Simulation summary

compound & space group & functional & result \\
\hline
hexagonal Th₅Pb₃ & P6₃/mcm, #193 & r²SCAN & shortest Th–Pb bond length 3.24 Å; shortest Th–Th distance 3.26 Å \\
hexagonal MgPtGa & P6₃/mmc, #194 & r²SCAN & shortest Pt–Ga bond length 2.52 Å; shortest Mg–Pt bond length 2.92 Å \\